crystal; space group; case; theory; result
ordered InSe0.5S0.5; Cm; -; r²SCAN+D3(BJ); "a-axis lattice constant 11.61 Å; b lattice parameter 4.025 Å; unit-cell parameter c 4.641 Å; ρ_calc 5.568 g cm⁻³; mean nearest-neighbour (NN) spacing 2.591 Å; β (conventional cell) 110.4 degrees"
AlGaBAs3; P3m1; 7.5 GPa; r²SCAN; "a-axis lattice constant 3.703 Å; unit-cell parameter c 9.283 Å; ρ_calc 5.006 g cm⁻³; mean nearest-neighbour (NN) spacing 2.219 Å; shortest center-to-vertex distance in the Al coordination polyhedron 2.334 Å; longest Al bond length in the first coordination shell 2.373 Å"